First-principles data

Formula & Space group & Case & Theory & Surface energy [J/m2] \\
\hline
V$_{2}$B$_{3}$(131) surface & Cmcm, orthorhombic & - & r2SCAN & 2.82 \\
AgSn4Se8 & R-3m & (01-12) surface & r2SCAN+rVV10 & 0.44 \\
Ag$_{2}$HgGeSeS$_{3}$(120) surface & Pmn2$_{1}$, orthorhombic & - & r2SCAN & 0.19 \\
HfW7 & P4/mmm & (112) surface & r2SCAN & 3.26 \\